[HSE06 on r²SCAN geometries] Ag interstitial in a-La2Si2O7, charge 0 e, most stable site in each amorphous cell, cell-averaged (remark: not checked against measurements; a learned potential made the glass; the glass settled further in some cells): E_sol vs. isolated Ag atom = 0.29 eV
[r²SCAN+rVV10] hydroxylated α-Al2O3(0001) slab bearing 15.3 bridging OH per square nanometer of surface, band of the bend of OH bonded to two Al (the 4th highest in wavenumber of 4 such; one mode per cell) at the reacting site after the step O-H* + Si(nPr)Cl3 → O-Si(nPr)Cl2* + HCl, in-plane cell area of 1.4 nm² (remark: such values missed their lab check in r2SCAN+rVV10; the product may have lower forms; less sure, as it couples to atoms that were held): ν̃_harm = 785 1/cm
[HSE06 ΔSCF on r²SCAN geometries] amorphous In-Ga-Zn oxide (In:Ga:Zn = 3:2:1), Ga atom (neighbours O at 1.88, 1.89, 1.90, 2.04 and 2.09 Å; nearest metal In at 3.13 Å; 2.39 Å from the defect) at interstitial H (charge +1; as a hydroxyl; nearest metals Zn at 2.3 Å, Ga at 2.4 Å, In at 2.6 Å, Ga at 3.0 Å and In at 3.0 Å) (remark: not checked against measurements; a learned potential made the glass; without the cell's charged background, about 0.2 eV higher per unit of positive charge): ΔEB(Ga 2p) with respect to the pristine-film Ga average = 0.22 eV
[HSE06-D3(BJ) on r²SCAN+rVV10 geometries] a bilayer of ZrSSe (Se-Zr-S from the bottom) on PtSe2 in AbC BaC stacking, sites lettered from the bottom, anions in capitals, strained to a common lattice (remark: not checked against measurements; sensitive to the layer spacing, which this method didn't relax): energy measured from that of the AbC AcB stacking sequence = -20.81 meV per unit cell
[harmonic transition-state theory on RPBE//rev-vdW-DF2] the reaction CNH2* → CNH* + H* on Al/Cu-terminated η2-CuAl(001) (axes b < c < a): log10(k1/s⁻¹), forward step, T = 200 °C = 1.0, log10(k1/s⁻¹), forward step, T = 300 °C = 3.1, log10(k1/s⁻¹), forward step, T = 400 °C = 4.7, log10 of the site-normalized backward rate constant in s⁻¹ at unit coverages, 300 °C = 2.2
[GGA-PBEsol] diffusion of the Mo self-interstitial along the coincidence interface of tetragonal MoSi2(110) with Ta-terminated WC-type TaN(0001), 4:9 coincidence cell, rotation angle 0.1°, TaN strained by 2.8% and 2.5% (remark: the same calculation in r2SCAN missed its lab check; an idealized interface; may depend on the cell's width; the defect's lowest form includes an antisite, and might come apart): energy change on moving the defect from bulk MoSi2 to the boundary (negative if energetically favourable) = -3.54 eV
[r²SCAN] amorphous phase of In-Ga-Zn-O with 1:1:2 cation stoichiometry, In atom (bonded to 5 O; 3.76 Å from the defect) at an O vacancy (charge +2; the missing O was bonded to 1 In, 1 Ga and 1 Zn; nearest metals In at 2.2 Å, Ga at 2.3 Å, Zn at 2.4 Å, Zn at 3.2 Å and Zn at 3.3 Å) (remark: such values missed their lab check, which had only other elements; a learned potential made the glass): QCC C_Q for In-115 = 191 MHz, asymmetry parameter η of the electric field gradient tensor = 0.64
[ωB97X-D3(BJ)] the gas-phase reaction HfCpCl3 + B(OH)(OSiH3)2 → Hf(OB(OSiH3)2)Cl3 + CpH, second reactant: a molecular model of boron's hydroxyl; surface modeled: silica (remark: the new group bends back onto the metal, which a surface may not allow): r_Hf–O (new bond in product 1) = 2.00 Å, MBO of the newly formed Hf–O bond in product 1 = 0.94, first product's Hirshfeld charge on hafnium = 0.70 e
[a mean-field microkinetic model on r²SCAN+rVV10//rev-vdW-DF2 (worse than guessing on published processes)] TiSi2 grown by thermal ALD on Si/Ti-terminated C54 TiSi2(131) (axes a < b < c) with a Ti(CH3CH(CH3)O)4 → SiH3Cl cycle, doses: 10 Pa for 2 s then 100 Pa for 10 s, with 5 s purges (remark: this model missed its lab check; growth from the precursor alone may be false; the model has no sink for the precursor's carbon, so any that stays limits growth; saturation is unsure, as dense layers rebuild the surface; no growth of TiSi2, with solid SiC favoured; that may be false, as this functional puts deposition too far uphill): net Si loading per cycle at T = 100 °C = 0.00 atoms/nm², net Ti loading per cycle at T = 100 °C = 0.00 atoms/nm², net Si loading per cycle at T = 200 °C = 0.00 atoms/nm², net Ti loading per cycle at T = 200 °C = 0.00 atoms/nm², net Si loading per cycle at T = 400 °C = 0.00 atoms/nm², net Ti loading per cycle at T = 400 °C = 0.00 atoms/nm²
[r²SCAN+rVV10] Ge(100)-(2×1) passivated with one H per dimer atom, in which 3.1 H/nm² have been swapped for Br, surface area of 1.28 nm² per cell: number of cleaved back bonds in the supercell = 0
[a collision-limit estimate on CCSD(T)//PBE0-D3(BJ)] gas-phase reaction Pt(Me-amd)2 → Pt(Me-amd) + Me-amd, Me-amd: N,N'-dimethylacetamidinato (remark: not checked against measurements; the program warned about an electronic state): upper-bound log10 k(p→∞) at 200 °C, with k in s⁻¹ = -30.7, upper-bound log10 k(p→∞) at 300 °C, with k in s⁻¹ = -21.6, upper-bound log10 k(p→∞) at 400 °C, with k in s⁻¹ = -15.1
[r²SCAN with HSE06 band edges] ordered ZnSe0.25S0.75 in P-43m, Ni replacing Zn, chemically ordered alloy, growth conditions giving the lowest formation energy, Δμ(Ni) = -0.14 eV, Δμ(Zn) = -1.1 eV with respect to elemental Ni and Zn (remark: not checked against measurements): charge-state +2 formation energy (EF at the VB maximum) = 0.96 eV, charge-state +1 formation energy (EF at the VB maximum) = 0.03 eV, charge-state 0 formation energy (EF at the VB maximum) = 0.46 eV, charge-state -1 formation energy (EF at the VB maximum) = 2.56 eV, charge-state -2 formation energy (EF at the VB maximum) = 6.09 eV, formation energy ΔEf with the Fermi level at the center of the bandgap = 0.46 eV
[PBE0-D3(BJ)//ωB97X-D3(BJ)] gas-phase dissociative electron attachment e⁻ + Co(EtCp)(OH) → Co(EtCp)⁻ + OH (remark: not checked against measurements): 0 K thermochemical threshold energy = 3.40 eV
[r²SCAN] amorphous indium-zinc oxide (1:5 In:Zn), O atom (bonded to 4 Zn; 2.74 Å from the defect) at two interstitial H from a split H2 (charge 0; as one H on metal and a hydroxyl; the metals nearest to either H are Zn at 1.7 Å, Zn at 1.7 Å, Zn at 2.3 Å, Zn at 2.4 Å and Zn at 2.6 Å) (remark: not checked against measurements; a learned potential made the glass; with the core hole its sign may differ): ΔEB(O 1s, initial state) with respect to the pristine-film O average = -0.03 eV, initial-state oxygen 1s core-electron binding energy minus that of the same atom without the defect = 0.00 eV
[detailed balance with unit sticking on r²SCAN+rVV10//rev-vdW-DF2] H2O on Al-terminated NiAl(100) (remark: the same calculation in rev-vdW-DF2 missed its lab check on binding energies): lg(k_des/s⁻¹) at T = 200 °C = 5.2, lg(k_des/s⁻¹) at T = 300 °C = 7.0, lg(k_des/s⁻¹) at T = 400 °C = 8.1
[r²SCAN on r²SCAN+rVV10 geometries] pristine (101) facet of anatase TiO2, surface Ti atom (bonded to 5 O, and to O of the adsorbate; 0.9 Å below the adsorbate-free surface's top heavy atom; one of 2 alike) beside intact adsorbed W(CO)6, adsorbed at a surface density of 0.86 × 10¹⁴ per cm²: ground-state QTAIM charge of Ti = 2.27 e
[r²SCAN on HSE06 geometries] C in Fd-3m, Zn on C's site, charge +1, spin 3/2, about Td symmetry, nucleus: C with 4 C at 1.50 to 1.55 Å, 1.5 Å from the atom with the most spin, mean of 12 alike (remark: in a test radical the isotropic part was over 25% off the all-electron value): ¹³C Fermi contact term a = -3.47 MHz, ¹³C anisotropic hyperfine parameter b (A∥ = a + 2b) = 1.09 MHz
[LAK on r²SCAN geometries] amorphous gallium-zinc oxide (2:1 Ga:Zn), Ga atom (bonded to 4 O at 1.86 to 1.90 Å), defect-free, melt-quenched sample 8 (remark: such values missed their lab check; a learned potential made the glass): nuclear quadrupole coupling constant C_Q of ⁷¹Ga = 18.0 MHz
[RPBE//rev-vdW-DF2] surface reaction SiI2OH_ads → SiI2_ads + OH_ads on Mo5Si3(110), Si termination: barrier height from the adsorbed reactant to the transition state = 0.41 eV
[r²SCAN] polar o-ZrO2 with 6.25% of the cations replaced by In and 1.56% of the O sites left vacant as compensation, (001) film with εxx = εyy = 0% in the film plane, one Zr30In2O63 SQS supercell, all polar units switched together via the tetragonal phase (remark: the same calculation in r2SCAN+rVV10 missed its lab check; real films switch at far lower fields): Ec,int from the path's maximum slope, forward direction = 7.8 MV/cm, intrinsic coercive field from the maximum slope of the switching path, backward = 8.7 MV/cm
[r²SCAN] zincblende Si0.5Ge0.5, defect pair of the Si vacancy and H at an interstitial site, atomically ordered alloy, net magnetization 0 μB/cell (q = +1), 1 μB/cell (q = 0) (remark: one charge would lose its carrier to a band; such values missed their lab check): relaxation energy in charge state +1, from the equilibrium geometry of charge state 0 = 0.07 eV, Huang–Rhys factor in charge state +1, starting from the geometry of charge state 0 = 7.5, ħω_eff, charge state q = +1, along the +1/0 configuration coordinate = 9 meV, relaxation energy in charge state 0, from the equilibrium geometry of charge state +1 = 0.07 eV, Huang–Rhys factor in charge state 0, starting from the geometry of charge state +1 = 7.9, ħω_eff, charge state q = 0, along the +1/0 configuration coordinate = 9 meV
[r²SCAN+rVV10//rev-vdW-DF2] Si2Cl6* → SiCl2SiCl3* + Cl* on Co/Si-terminated CoSi(100) with 2.6 acac per nm², 1.56 nm² cell, acac: acetylacetonate (remark: the same calculation in rev-vdW-DF2 missed its lab check on clean surfaces' barriers; getting through the layer probably has a higher barrier; the slab's lower magnetic state isn't used): barrier height from the adsorbed reactant to the transition state = 0.83 eV, TS energy vs. gas-phase reactant = 0.28 eV
[r²SCAN] amorphous phase of In-Ga-Zn-O with 1:2:1 cation stoichiometry, Ga atom (bonded to 4 O; 3.48 Å from the defect) at interstitial H (charge -1; as H on metal; nearest metals Ga at 1.5 Å, Ga at 2.6 Å, Ga at 2.8 Å, Ga at 3.4 Å and Zn at 3.4 Å) (remark: not checked against measurements; a learned potential made the glass; usually not the lowest form at this charge; includes a lasting rearrangement of the glass; without the cell's charged background, about 0.2 eV higher per unit of positive charge; with the core hole its sign may differ): ΔEB(Ga 1s, initial state) with respect to the pristine-film Ga average = -0.20 eV, initial-state gallium 1s core-electron binding energy minus that of the same atom without the defect = 0.22 eV
[binary-encounter-Bethe (BEB) theory on Hartree-Fock orbitals with an ωB97M-V threshold] gaseous Cu(acac)(NMe3), name: (acetylacetonato)(trimethylamine)copper (remark: not checked against measurements; its ionization threshold is unsure): total electron-impact ionization cross section at 8 eV = 0.112 Å², total electron-impact ionization cross section at 10 eV = 0.654 Å², total electron-impact ionization cross section at 12 eV = 1.29 Å², total electron-impact ionization cross section at 15 eV = 2.86 Å², total electron-impact ionization cross section at 20 eV = 7.83 Å², total electron-impact ionization cross section at 30 eV = 16.2 Å²
[PBEsol ΔSCF on r²SCAN+rVV10 geometries] hydroxylated monoclinic HfO2(001) surface (7.6 bridging OH/nm²), C atom (in C8H25HfN4; bonded to 3 H and N; C-N 1.47 Å; one of 2 alike) of reacted Hf(NMe2)4 (turned into C8H25HfN4 (with H from the slab, on Hf and O)), adsorbed at a surface density of 0.95 × 10¹⁴ per cm² (remark: not checked against measurements; other products may be lower): core-level C 1s binding-energy shift relative to C bonded to 3 H and N in gaseous Hf(NMe2)4, a mean over 8 such atoms = -0.96 eV
[r²SCAN on HSE06 geometries] InGaZnO4 in P2/m, defect pair of Sn replacing Ga and a Zn antisite on the Ga site, Ga and Zn ordered in rows, charge +1, spin 1/2, about C1 symmetry, nucleus: Ga with 5 O at 1.85 to 2.15 Å, 1.94 Å from the atom with the most spin (remark: the isotropic part lacks core polarization; in a test radical the isotropic part was over 25% off the all-electron value): isotropic hyperfine parameter a(⁶⁹Ga) = -59.2 MHz, Ga-69 dipolar hyperfine constant A_dip (A∥ = A_iso + 2A_dip) = -0.97 MHz
[PBEsol on r²SCAN+rVV10 geometries] vacuum-separated ZrO2 (101) slab containing 8 cation planes and constructed from the non-centrosymmetric orthorhombic structure (space group Pca2_1), 1 × (2 Cl in place of one O) on each side of the 37 Å² cell, polar c-axis, sides named by the as-cut polarization direction (remark: not checked against measurements; the film left that phase as it relaxed, and what it became depends on the search; the bare film is only metastable): formation energy of the Cl-substituted slab from the clean slab and HCl with loss of H2O, per O replaced by 2 Cl (negative if favourable) = -2.975 eV
[RPBE on r²SCAN geometries] ZrSi2 in Cmcm, Ir impurity, chemical potentials bounded by the elemental phases or spontaneous vacancy formation, competing compounds not considered (remark: the same calculation in r2SCAN missed its lab check; this route is in doubt): activation energy for Zr-vacancy-mediated diffusion at equilibrium under Zr-rich conditions, referenced to the most stable site = 9.59 eV, equilibrium activation energy Q for diffusion via Zr vacancies in the Si-rich limit, measured from its lowest-energy site = 6.19 eV
[RPBE//rev-vdW-DF2] reaction HfCl4* + SiCl3* → HfCl3* + SiCl4* on Si-terminated HfSi(210) (axes b < c < a) (remark: further bonds break past the saddle): activation barrier with respect to the separately adsorbed reactants = 2.14 eV
[r²SCAN] GaP (F-43m) with Be replacing 3.12% of the Ga atoms (7.7×10²⁰ cm⁻³), neutral dopants arranged periodically, cell fixed to the undoped r2SCAN cell (remark: not checked against measurements): spin-orbit-induced change in the band-filling energy Ev − EF of the undoped host at equivalent rigid-band hole doping = 0.026 eV
[TASK on r²SCAN+rVV10 geometries] metal-ferroelectric-metal stack of (111)-oriented Pca2_1 HfO2 and Ag(111) electrodes at zero bias, 6 cation layers thick, fcc Ag strained to match the film, abrupt interfaces, single domain, polarization referenced to cubic fluorite (remark: the same calculation in HSE06 missed its lab check; the electrode is strained by up to 7.0%; an electrode reconstructed): Φn (P pointing away from the interface) = 2.28 eV, n-type Schottky barrier with polarisation pointing towards the interface = 1.65 eV, p-type SBH (polarization away from the interface) = 3.52 eV, hole Schottky barrier height with polarization pointing toward the interface = 4.16 eV
[r²SCAN+rVV10//rev-vdW-DF2] reaction Ni(EtCp)2* → Ni(cyclo[C(CHCH3)CHCHCHCH])(EtCp)* + H* on Ni/Si-terminated NiSi(111) precovered with 3.9 I per nm², in-plane cell area 1.54 nm² (remark: the same calculation in rev-vdW-DF2 missed its lab check on clean surfaces' barriers; the layer rearranges into a higher form than its reference, and a lower one may exist): barrier height from the adsorbed reactant to the transition state = 1.02 eV, difference in gas-referenced transition-state energy between the covered and clean surfaces (covered − clean) = 0.43 eV